[transition-state theory on optB88-vdW//r2SCAN+rVV10] bare Mo(110) slab, MoO2Cl2 adsorbed on a full inhibitor layer of octylphosphonic acid (bound by OctPO3H2 → PC8H18O3* + ½ H2; 5.9 per nm²), 1.54 nm² slab cell, gas phase at 10 Pa (remark: not checked against measurements; with estimated vibrations): log10 of the equilibrium fractional coverage by the intact molecule, ignoring reactions (400 °C) = -8.5